Computed values

* Mg3Ni2Ga (space group Fd-3m), neutral Mg-on-Ni antisite, 24-atom cell: HSE06 density of states within about 0.4 eV of the Fermi energy 0.325 states/eV per atom
* Sr₆GeN₂ (space group C2/m): PBEsol average volume per atom 31 A^3/atom
* Y5TeSe5 (space group C2/m), (010) surface, 8.6 Å film: HSE06 (remark: doubtful: it includes the strain energy of another functional's geometry) specific surface energy 0.4 J/m2
* Zn₄P₂BrCl (space group I-4): PBEsol+D3(BJ) average volume per atom 21 A^3/atom